Simulation summary

Q: What does HSE06 give for ordered EuS0.5Te0.5 (space group P4/mmm)?
A: The magnetic moment is 3.50 μB per atom.